Simulation summary

(10-2) NaCu2SiS2F3 surface (space group No. 3) | r2SCAN meta-GGA | surface energy: 0.39 J/m²
Sr2W2O7 (space group No. 15) | r2SCAN+U | energy of formation: -2.69 eV per atom